Computed values

Within DFT-HSE06, the Mg_i⁰ defect in orthorhombic Zn2CdMg3O6 in No. 21 (24-atom cell) is found to have a calculated widest gap near the Fermi level of 1.761 eV and a calculated gap between filled and empty levels of 1.761 eV.

The (1 0 0) face of orthorhombic Ga2InAs2Sb in No. 44 (4.2 Å film) was studied in DFT-PBEsol, where its electron affinity equals 3.80 eV.